Crystal, Symmetry, Method, Remark, Result
MgRh₂Sb, Fm3̄m, DFT (r2SCAN), -, wavelength (dip in reflectance) 470 nm; reflectance (dip in reflectance) 38 %
C₉H₁₁FN₂O₅, P2₁, hybrid DFT (HSE06), -, calculated band gap 4.62 eV
ScHfNb₂C₄, R3m, DFT (r2SCAN), "metallic, and in good metals electrons carry most of the heat", bulk over shear modulus 1.33; longitudinal sound speed 7.93 km/s; transverse sound speed 4.86 km/s; mean sound speed 5.37 km/s; Debye temperature 701 K; minimum lattice thermal conductivity 1.9 W/(m K)
Y₃NiAg₂In₃, P6̄2m, DFT (r2SCAN), -, width of hyperbolic range 0.00 eV; mean interband ε2 from 800 to 2500 nm 31